Calculated properties

r2SCAN with spin-orbit coupling gives cubic perovskite TlCaF3 a VBM spin splitting (r2SCAN) of 0.000 meV, a Rashba spin-orbit coupling strength at the top of the valence band in r2SCAN of 0.00 eV Å, a r2SCAN spin splitting at the conduction band minimum of 0.000 meV, a Rashba coupling strength αR at the bottom of the conduction band in r2SCAN of 0.00 eV Å and a valence-band-edge valley splitting calculated with r²SCAN of 0.000 meV.
r2SCAN with spin-orbit coupling gives CdP2 (Pna21) a VBM spin splitting (r2SCAN) of 0.000 meV, a r2SCAN spin splitting at the conduction band minimum of 11 meV and a valence-band-edge valley splitting calculated with r²SCAN of 0.000 meV.
r2SCAN with spin-orbit coupling predicts that CuMgI3 (P-3m1) has a VBM spin splitting (r2SCAN) of 0.000 meV, a Rashba spin-orbit coupling strength at the top of the valence band in r2SCAN of 0.00 eV Å, a r2SCAN spin splitting at the conduction band minimum of 0.000 meV, a Rashba coupling strength αR at the bottom of the conduction band in r2SCAN of 0.00 eV Å and a valence-band-edge valley splitting calculated with r²SCAN of 0.000 meV.
r2SCAN with spin-orbit coupling predicts that Cs2PdI4 (I4/mmm) has a VBM spin splitting (r2SCAN) of 0.000 meV, a Rashba spin-orbit coupling strength at the top of the valence band in r2SCAN of 0.00 eV Å, a r2SCAN spin splitting at the conduction band minimum of 0.000 meV, a Rashba coupling strength αR at the bottom of the conduction band in r2SCAN of 0.00 eV Å and a valence-band-edge valley splitting calculated with r²SCAN of 0.000 meV.
r2SCAN with spin-orbit coupling gives BiBr (C2/m) a VBM spin splitting (r2SCAN) of 0.000 meV, a Rashba spin-orbit coupling strength at the top of the valence band in r2SCAN of 0.00 eV Å, a r2SCAN spin splitting at the conduction band minimum of 0.000 meV, a Rashba coupling strength αR at the bottom of the conduction band in r2SCAN of 0.00 eV Å and a valence-band-edge valley splitting calculated with r²SCAN of 0.000 meV.
r2SCAN with spin-orbit coupling gives Bi2CdSe4 (C2/m) a VBM spin splitting (r2SCAN) of 0.000 meV, a Rashba spin-orbit coupling strength at the top of the valence band in r2SCAN of 0.00 eV Å, a r2SCAN spin splitting at the conduction band minimum of 0.000 meV, a Rashba coupling strength αR at the bottom of the conduction band in r2SCAN of 0.00 eV Å and a valence-band-edge valley splitting calculated with r²SCAN of 0.000 meV.
r2SCAN with spin-orbit coupling predicts that Cs2AgAuCl6 (I4cm) has a VBM spin splitting (r2SCAN) of 0.000 meV, a Rashba spin-orbit coupling strength at the top of the valence band in r2SCAN of 0.01 eV Å, a r2SCAN spin splitting at the conduction band minimum of 0.000 meV, a Rashba coupling strength αR at the bottom of the conduction band in r2SCAN of 0.00 eV Å and a valence-band-edge valley splitting calculated with r²SCAN of 0.000 meV.
r2SCAN with spin-orbit coupling predicts that Rb2CuRhCl6 (Fm-3m) has a VBM spin splitting (r2SCAN) of 0.000 meV, a Rashba spin-orbit coupling strength at the top of the valence band in r2SCAN of 0.00 eV Å, a r2SCAN spin splitting at the conduction band minimum of 0.000 meV, a Rashba coupling strength αR at the bottom of the conduction band in r2SCAN of 0.00 eV Å and a valence-band-edge valley splitting calculated with r²SCAN of 0.000 meV.
r2SCAN with spin-orbit coupling gives BaThO3 (I4/mcm) a VBM spin splitting (r2SCAN) of 0.000 meV, a Rashba spin-orbit coupling strength at the top of the valence band in r2SCAN of 0.00 eV Å, a r2SCAN spin splitting at the conduction band minimum of 0.000 meV, a Rashba coupling strength αR at the bottom of the conduction band in r2SCAN of 0.00 eV Å and a valence-band-edge valley splitting calculated with r²SCAN of 0.000 meV.
r2SCAN with spin-orbit coupling predicts that Sb2OS2 (Pccn) has a VBM spin splitting (r2SCAN) of 0.000 meV, a Rashba spin-orbit coupling strength at the top of the valence band in r2SCAN of 0.00 eV Å, a r2SCAN spin splitting at the conduction band minimum of 0.000 meV, a Rashba coupling strength αR at the bottom of the conduction band in r2SCAN of 0.00 eV Å and a valence-band-edge valley splitting calculated with r²SCAN of 0.000 meV.
r2SCAN with spin-orbit coupling predicts that La2HfN2Se2 (I4/mmm) has a VBM spin splitting (r2SCAN) of 0.000 meV, a Rashba spin-orbit coupling strength at the top of the valence band in r2SCAN of 0.00 eV Å, a r2SCAN spin splitting at the conduction band minimum of 0.000 meV, a Rashba coupling strength αR at the bottom of the conduction band in r2SCAN of 0.00 eV Å and a valence-band-edge valley splitting calculated with r²SCAN of 0.000 meV.
r2SCAN with spin-orbit coupling predicts that K2W3Mo3Se6 (P-6) has a VBM spin splitting (r2SCAN) of 5 meV, a r2SCAN spin splitting at the conduction band minimum of 4 meV and a valence-band-edge valley splitting calculated with r²SCAN of 5 meV.
r2SCAN with spin-orbit coupling gives KSnAs (P63mc) a VBM spin splitting (r2SCAN) of 51 meV, a Rashba spin-orbit coupling strength at the top of the valence band in r2SCAN of 0.59 eV Å, a proportion of spin along one axis at the top of the valence band (r2SCAN meta-GGA) of 50 %, a r2SCAN overall share of valence-band-edge spins along a single axis of 50 % and a r2SCAN spin splitting at the conduction band minimum of 9 meV.
r2SCAN with spin-orbit coupling predicts that Ca2Pb (Fm-3m) has a VBM spin splitting (r2SCAN) of 0.000 meV, a Rashba spin-orbit coupling strength at the top of the valence band in r2SCAN of 0.00 eV Å, a r2SCAN spin splitting at the conduction band minimum of 0.000 meV, a Rashba coupling strength αR at the bottom of the conduction band in r2SCAN of 0.00 eV Å and a valence-band-edge valley splitting calculated with r²SCAN of 0.000 meV.
r2SCAN with spin-orbit coupling gives LiSnF3 (P63mc) a VBM spin splitting (r2SCAN) of 4 meV, a r2SCAN spin splitting at the conduction band minimum of 2 meV and a valence-band-edge valley splitting calculated with r²SCAN of 4 meV.
r2SCAN with spin-orbit coupling predicts that Ag2PdBr6 (C2/m) has a VBM spin splitting (r2SCAN) of 0.000 meV, a Rashba spin-orbit coupling strength at the top of the valence band in r2SCAN of 0.00 eV Å, a r2SCAN spin splitting at the conduction band minimum of 0.000 meV, a Rashba coupling strength αR at the bottom of the conduction band in r2SCAN of 0.00 eV Å and a valence-band-edge valley splitting calculated with r²SCAN of 0.000 meV.
r2SCAN with spin-orbit coupling gives RbSnBi (P63mc) a VBM spin splitting (r2SCAN) of 178 meV, a r2SCAN spin splitting at the conduction band minimum of 29 meV, a Rashba coupling strength αR at the bottom of the conduction band in r2SCAN of 0.16 eV Å, a uniaxial spin fraction at the CB edge (r2SCAN) of 50 % and an overall single-axis fraction of the CBM spin texture (r2SCAN) of 50 %.
r2SCAN with spin-orbit coupling predicts that Rb2PtAs2 (Cmcm) has a VBM spin splitting (r2SCAN) of 0.000 meV, a Rashba spin-orbit coupling strength at the top of the valence band in r2SCAN of 0.00 eV Å, a r2SCAN spin splitting at the conduction band minimum of 0.000 meV, a Rashba coupling strength αR at the bottom of the conduction band in r2SCAN of 0.00 eV Å and a valence-band-edge valley splitting calculated with r²SCAN of 0.000 meV.
r2SCAN with spin-orbit coupling predicts that anticotunnite Rb2S has a VBM spin splitting (r2SCAN) of 0.000 meV, a Rashba spin-orbit coupling strength at the top of the valence band in r2SCAN of 0.00 eV Å, a r2SCAN spin splitting at the conduction band minimum of 0.000 meV, a Rashba coupling strength αR at the bottom of the conduction band in r2SCAN of 0.00 eV Å and a valence-band-edge valley splitting calculated with r²SCAN of 0.000 meV.
r2SCAN with spin-orbit coupling predicts that KCaBi (P4/nmm) has a VBM spin splitting (r2SCAN) of 0.000 meV, a Rashba spin-orbit coupling strength at the top of the valence band in r2SCAN of 0.00 eV Å, a r2SCAN spin splitting at the conduction band minimum of 0.000 meV, a Rashba coupling strength αR at the bottom of the conduction band in r2SCAN of 0.00 eV Å and a valence-band-edge valley splitting calculated with r²SCAN of 0.000 meV.
r2SCAN with spin-orbit coupling gives Cs2TaOI5 (I4mm) a VBM spin splitting (r2SCAN) of 0.000 meV, a Rashba spin-orbit coupling strength at the top of the valence band in r2SCAN of 0.04 eV Å, a r2SCAN spin splitting at the conduction band minimum of 0.000 meV, a Rashba coupling strength αR at the bottom of the conduction band in r2SCAN of 0.04 eV Å and a valence-band-edge valley splitting calculated with r²SCAN of 0.000 meV.
r2SCAN with spin-orbit coupling gives Cs2AgBiI6 (P-3m1) a VBM spin splitting (r2SCAN) of 0.000 meV, a Rashba spin-orbit coupling strength at the top of the valence band in r2SCAN of 0.00 eV Å, a r2SCAN spin splitting at the conduction band minimum of 0.000 meV, a Rashba coupling strength αR at the bottom of the conduction band in r2SCAN of 0.00 eV Å and a valence-band-edge valley splitting calculated with r²SCAN of 0.000 meV.
r2SCAN with spin-orbit coupling predicts that TlZnF3 (Pm-3m) has a VBM spin splitting (r2SCAN) of 0.000 meV, a Rashba spin-orbit coupling strength at the top of the valence band in r2SCAN of 0.00 eV Å, a r2SCAN spin splitting at the conduction band minimum of 0.000 meV, a Rashba coupling strength αR at the bottom of the conduction band in r2SCAN of 0.00 eV Å and a valence-band-edge valley splitting calculated with r²SCAN of 0.000 meV.
r2SCAN with spin-orbit coupling predicts that AgBiSeCl2 (Cmcm) has a VBM spin splitting (r2SCAN) of 0.000 meV, a Rashba spin-orbit coupling strength at the top of the valence band in r2SCAN of 0.00 eV Å, a r2SCAN spin splitting at the conduction band minimum of 0.000 meV, a Rashba coupling strength αR at the bottom of the conduction band in r2SCAN of 0.00 eV Å and a valence-band-edge valley splitting calculated with r²SCAN of 0.000 meV.